Simulation summary

Al3Cu2 (space group P-3m1)
functional: DFT-HSE06
calculated bandgap: 0.0 eV

AsCu3S3Se (space group Cm), biaxial ε_∥ = -2.25%, (010) plane
functional: DFT-PBEsol
calculated bandgap: 0.0 eV

Ca2MoN4Sr (space group Pmn21), under 2 GPa
functional: DD-r²SCANH
calculated bandgap: 4.3 eV

vanadium tetrafluoride (space group P21/c), magnetic ordering: ferromagnetic
functional: rev-vdW-DF2
calculated bandgap: 0.4 eV